At the r2SCAN with spin-orbit coupling, by independent particles and with the shift to HSE06's gap level, CuHgTeI [#51] (gap: HSE06, wavelength: 589, thickness: 30) shows a spread of the onset of absorption between polarisations with spin-orbit coupling of 0.15 eV, a limiting solar efficiency of a film 30 nm thick with spin-orbit coupling of 10.2 % and an electronic permittivity by independent particles with spin-orbit coupling of 7.60.